{"formula": "Si7Ge2Sn5", "sg": "#160", "xc": "HSE06", "remark": "doubtful: it includes the strain energy of another functional's geometry", "formation energy per atom [eV atom⁻¹]": 0.13}
{"formula": "Cd2HgS3", "sg": "I4/mmm", "xc": "vdW-DF-C09", "remark": "doubtful: it includes the strain energy of another functional's geometry", "formation energy per atom [eV atom⁻¹]": -0.60}
{"formula": "MgBiF6", "sg": "C2/m", "xc": "LDA", "formation energy per atom [eV atom⁻¹]": -2.87}
{"formula": "CdPd6Sb", "sg": "#123", "xc": "PBEsol", "formation energy per atom [eV atom⁻¹]": -0.36}
{"formula": "Au3La4Ge", "sg": "#25", "xc": "HSE06", "formation energy per atom [eV atom⁻¹]": -0.84}
{"formula": "InAlSi2O6", "sg": "#149", "xc": "r2SCAN+D3(BJ)", "formation energy per atom [eV atom⁻¹]": -2.09}
{"formula": "AgTa", "sg": "#67", "xc": "MACE-MPA-0 (machine-learned potential)", "formation energy per atom [eV atom⁻¹]": 0.12}
{"formula": "Hg3Pt3Sc2Zr", "sg": "#38", "xc": "rev-vdW-DF2", "remark": "doubtful: it includes the strain energy of another functional's geometry", "formation energy per atom [eV atom⁻¹]": -0.67}
{"formula": "RuY", "sg": "#221", "xc": "r2SCAN-L", "formation energy per atom [eV atom⁻¹]": -0.32}
{"formula": "SnVW2Se8", "sg": "#156", "xc": "PET-OMat-S (machine-learned potential)", "remark": "doubtful: it includes the strain energy of another functional's geometry", "formation energy per atom [eV atom⁻¹]": -0.31}
{"formula": "AgCs3H4", "sg": "#44", "xc": "PBEsol", "formation energy per atom [eV atom⁻¹]": -0.14}
{"formula": "Pb5GeO8", "sg": "#2", "xc": "LDA", "remark": "doubtful: it includes the strain energy of another functional's geometry", "formation energy per atom [eV atom⁻¹]": -1.43}
{"formula": "Al4CuNi2", "sg": "#160", "xc": "BEEF-vdW", "formation energy per atom [eV atom⁻¹]": -0.21}
{"formula": "In2AuSrGe", "sg": "#107", "xc": "BEEF-vdW", "formation energy per atom [eV atom⁻¹]": -0.42}
{"formula": "CsAgS3", "sg": "C2/c", "xc": "r2SCAN", "formation energy per atom [eV atom⁻¹]": -0.56}
{"formula": "Ni2YGe2", "sg": "#139", "xc": "vdW-DF-cx", "formation energy per atom [eV atom⁻¹]": -0.74}